Calculated properties

In2Bi3 (space group P1) / r²SCAN+rVV10 / ΔE$_{f}$: 0.1 eV atom⁻¹
K2Cd3Ge2S8 (space group C2) / r²SCAN+rVV10 / energy above the hull (EAH): 21 meV/atom / atomization energy per atom: 3.41 eV atom⁻¹ / mass per unit volume: 3.65 g/cm³
As$_{2}$MnSc$_{3}$Zr$_{3}$ (space group P$\bar{6}$2m, no. 189) / r²SCAN / density of states at the Fermi energy: 0.62 per eV per atom
CaHf$_{5}$N$_{6}$ (space group C2/m, no. 12) / r²SCAN / average Ca Bader charge: 1.33 e / average Hf Bader charge: 2.11 e / average N Bader charge: -1.98 e
AgF$_{6}$Na$_{2}$Pb (space group R3, no. 146) / r²SCAN / wavelength of the reflectance dip: 610 nm / minimum reflectance of the dip: 0.0 %
GeHoIr (space group Pnma, no. 62) / r²SCAN / ΔE$_{f}$: -1.0 eV atom⁻¹
Rb2CaCdP2 (space group Ibam) / r²SCAN+rVV10 / electron m* (∥ c): 0.21 m0 / effective electron mass in the b direction: 0.25 m0 / electron effective mass along the a axis: 0.27 m0
Ir$_{2}$ScY (space group P4/mmm, no. 123) / r²SCAN / ΔE$_{f}$: -1.0 eV atom⁻¹
Nb$_{4}$RhTa$_{5}$ (space group P4/mmm, no. 123) / r²SCAN / ħω_p: 5.86 eV / square root of the mean-square Fermi velocity: 4.58 ×10⁵ m/s / λ × ρ$_{0}$: 7.17 ×10⁻¹⁶ Ω m² / lowest Drude plasma frequency: 3.89 eV / largest intraband plasma frequency: 6.63 eV / ρλ product along the best axis: 5.65 ×10⁻¹⁶ Ω m²
Sr4Pt2Bi5 (space group P2/m) / r²SCAN+rVV10 / absorption cross section per unit volume of a small sphere in water from 400 to 700 nm: 14 μm²/μm³ / absorption cross section per unit volume of a small sphere in water from 700 to 1350 nm: 5.8 μm²/μm³
Ag$_{4}$AlMg$_{3}$ (space group I4/mmm, no. 139) / r²SCAN / reflectance (λ = 450 nm): 77 % / reflectance (λ = 550 nm): 68 % / reflectance (λ = 633 nm): 58 % / reflectance (λ = 650 nm): 57 %
Ca2RhZn (space group Amm2) / r²SCAN / reflectance (λ = 450 nm): 50 % / reflectance (λ = 550 nm): 57 % / reflectance (λ = 633 nm): 56 % / reflectance (λ = 650 nm): 57 %
K$_{3}$NaO$_{9}$Os$_{2}$ (space group P6$_{3}$/mmc, no. 194) / r²SCAN / nearest-neighbour Os–O distance: 1.78 Å / nearest-neighbour Na–O distance: 2.29 Å / nearest-neighbour K–O distance: 2.90 Å
Cl$_{6}$CsPa (space group F$\bar{4}$3m, no. 216) / r²SCAN+rVV10 / average Cs Bader charge: 0.89 e / average Pa Bader charge: 2.66 e / average Cl Bader charge: -0.59 e
Al$_{3}$MoSc$_{2}$ (space group R$\bar{3}$m, no. 166) / r²SCAN / elastic shear modulus: 76.6 GPa / Young's modulus E: 188 GPa / negative ratio of transverse to axial strain: 0.22 / mass per unit volume: 4.08 g/cm³ / bulk modulus B: 112 GPa / A$_{U}$: 0.19
Nb4CoNi (space group I422) / r²SCAN / real part ε$_{1}$ of the complex permittivity for 633 nm light: -6.3 / imaginary part of the dielectric constant at a wavelength of 633 nm: 29
Sr2LaAg6 (space group P6/mmm) / r²SCAN / imaginary part of the dielectric constant due to interband transitions at 0.5 eV: 56 / imaginary part of the dielectric constant due to interband transitions at 0.75 eV: 30 / imaginary part of the dielectric constant due to interband transitions at 1 eV: 23 / imaginary part of the dielectric constant due to interband transitions at 1.25 eV: 21 / imaginary part of the dielectric constant due to interband transitions at 1.5 eV: 15 / imaginary part of the dielectric constant due to interband transitions at 2 eV: 12
NbO$_{8}$P$_{2}$Sr (space group C2/m, no. 12) / r²SCAN / rate of change of the band gap with pressure: -24.6 meV/GPa / calculated dE_g/d ln V: 1.51 eV / calculated direct band gap deformation potential ∂E$_{g}$,dir/∂ln V: 0.94 eV / logarithmic volume derivative of the magnetic moment: 0.11 / bulk modulus B: 61.4 GPa
BaPd (space group Pnma, no. 62) / r²SCAN (remark: metallic, and in good metals electrons carry most of the heat) / Pugh's ductility index (B/G): 2.53 / longitudinal sound velocity: 2.87 km s⁻¹ / shear sound velocity: 1.46 km s⁻¹ / average sound velocity: 1.64 km s⁻¹ / T$_{D}$: 156 K / κ$_{L}$,min: 0.33 W/m-K
AgCa$_{4}$Zn$_{3}$ (space group R$\bar{3}$m, no. 166) / r²SCAN / interband ε$_{2}$ averaged over 800–2500 nm: 11
Mo$_{2}$S$_{3}$Se (space group P3m1, no. 156) / r²SCAN+rVV10 shifted to the HSE06 gap / zero-frequency electronic refractive index: 3.52 / high-frequency dielectric constant: 12.4 / index of refraction at 589 nm: 4.59 / long-wavelength birefringence: 0.794 / birefringence value (Δn) at λ = 589 nm: 1.874 / E$_{onset}$ (direct absorption, α = 1/μm): 1.98 eV
Y3Ni3Ga8 (space group C2/m) / r²SCAN / average QTAIM atomic volume of Y: 15.1 Å³ / average QTAIM atomic volume of Ni: 16.1 Å³ / average QTAIM atomic volume of Ga: 17.8 Å³
Ba$_{3}$Bi$_{2}$In$_{9}$ (space group Immm, no. 71) / r²SCAN / average QTAIM atomic volume of Ba: 29.7 Å³ / average QTAIM atomic volume of In: 30.7 Å³ / average QTAIM atomic volume of Bi: 38.2 Å³
Cl$_{8}$LiMn$_{2}$Tl$_{3}$ (space group P$\bar{3}$m1, no. 164) / r²SCAN+U+rVV10 / nearest-neighbour Mn–Cl distance: 2.30 Å / nearest-neighbour Li–Cl distance: 2.53 Å / nearest-neighbour Tl–Cl distance: 2.97 Å